DFT results

| Formula | Space group | Functional | Minimum optical phonon frequency ω<sub>min</sub> at the Γ point (imaginary modes negative) [cm⁻¹] |
|---|---|---|---|
| Cd2GeSiN4 | I-4 | MACE-MPA-0+D3(BJ) (machine-learned potential) | 105.0 |